{"compound": "alpha-aluminium oxide", "system": "zinc–hafnium defect pair (ZnAl–HfAl), charge -1, spin 1/2, about C1 symmetry, nucleus: O with 2 Al at 1.78 to 1.88 Å, 1 Zn at 1.96 Å and 1 Hf at 2.13 Å, 2.13 Å from the atom with the most spin", "method": "r²SCAN on HSE06 geometries", "remark": "in a test radical the isotropic part was over 25% off the all-electron value", "¹⁷O isotropic hyperfine coupling constant [MHz]": -19.3, "A_dip(¹⁷O) (A∥ = A_iso + 2A_dip) [MHz]": -3.81}
{"compound": "monoclinic gallia", "system": "gallium–nitrogen defect pair (Ga_i–N_O), charge +1, spin 1/2, on the O site with 3 Ga at a mean 1.87 Å, about Cs symmetry, nucleus: O with 4 Ga at 1.95 to 2.06 Å, 1.95 Å from the atom with the most spin, mean of 2 alike", "method": "PBEsol on HSE06 geometries", "remark": "this charge is never the stable one", "¹⁷O isotropic hyperfine coupling constant [MHz]": -70.6, "A_dip(¹⁷O) (A∥ = A_iso + 2A_dip) [MHz]": -8.89, "quadrupolar coupling constant χ of oxygen-17 [MHz]": -0.93, "Voronoi spin population of the atom [electrons]": 0.064}